{"compound": "SnAg₄Sc", "space_group": "F-43m", "method": "SevenNet-0 (machine-learned potential)", "longitudinal sound speed in the polycrystalline material [km s⁻¹]": 3.658, "polycrystalline transverse sound velocity [km s⁻¹]": 1.573, "Debye temperature from elastic constants [K]": 194.6}
{"compound": "Sc2CuInO5", "space_group": "P3m1", "method": "SevenNet-l3i5 (machine-learned potential)", "remark": "doubtful: it includes the strain energy of another functional's geometry", "enthalpy of formation [eV atom⁻¹]": -2.20}